Simulation summary

Calculations on chalcopyrite BeSiN2 (under 10 GPa) with DFT-PBEsol (remark: without LO-TO splitting) yield a top zone-centre optical mode of 918 cm-1.
Calculations on Ti2V3Cu (R-3m, rhombohedral) with DFT (r2SCAN) yield a lowest Γ-point phonon frequency excluding acoustic modes (imaginary reported as negative) of 118.1 cm-1.
With hybrid DFT (HSE06), we obtain for Al3BN2P2 (P-4m2, tetragonal) (+1.6% (001) biaxial strain) a calculated bandgap energy of 1.3 eV.
With r2SCAN+D3(BJ), we obtain for VSnS2Se2 (P-3m1, trigonal) (+1% (0001) biaxial strain) a lowest Γ-point phonon frequency excluding acoustic modes (imaginary reported as negative) of 27.60 cm-1.
Calculations on AuPbTeF (P4/nmm, tetragonal) (under 6 GPa) with DFT (r2SCAN) (remark: doubtful: two programs disagree under PBEsol) yield an ε∞ (isotropic average) of 13.84 and a n_avg (long-wavelength limit, mean over directions) of 3.720.
With hybrid DFT (HSE06), we obtain for Ag2CdSiSe4 (I-42m, tetragonal) a calculated bandgap energy of 1.4 eV.
Calculations on Hf2WPd (P4/mmm, tetragonal) with rev-vdW-DF2 (remark: without LO-TO splitting) yield a top zone-centre optical mode of 170 cm-1.
With DFT (r2SCAN), we obtain for Ba2AgAuP2 (P-6m2, hexagonal) an atomic volume of 26 A^3/atom.
Calculations on Nb6InBi (Pm-3, cubic) with hybrid DFT (HSE06) yield a lowest Γ-point phonon frequency excluding acoustic modes (imaginary reported as negative) of -111.8 cm-1.
With WC, we obtain for CaAuHg3 (I4mm, tetragonal) an average DOS within approximately ±0.2 eV of the Fermi level of 0.421 states/eV per atom.
With PET-OMAD-S (machine-learned potential), we obtain for ordered Sn0.2Ge0.1Si0.7 (R3m, rhombohedral) (remark: without LO-TO splitting) a top zone-centre optical mode of 469 cm-1.
With DFT (r2SCAN), we obtain for NaMoTl2F6 (Fm-3m, cubic) (+2% (111) biaxial strain) a net spin moment of 0.3 μB per atom.